Calculated properties

- MgPbSnSe$_3$ (magnesium lead tin selenide) (space group P3m1), $\mathrm{Li_{Sn}}$ center, 1 in 4: HSE06 hybrid DFT calculated widest band gap in the vicinity of the Fermi level 0.578 eV, calculated electronic gap between occupied and empty levels 0.000 eV
- tantalum pentoxide (space group Pmmn), $\mathrm{Mn_{Ta}}$ center, 25% Mn: PBE0 calculated widest band gap in the vicinity of the Fermi level 1.784 eV, calculated electronic gap between occupied and empty levels 1.784 eV, total magnetic moment per cell 2 μB, largest atomic spin magnetic moment 2.823 μB [experiment: undoped Ta2O5 (phase not stated): band gap = 4.2 eV (300 K)]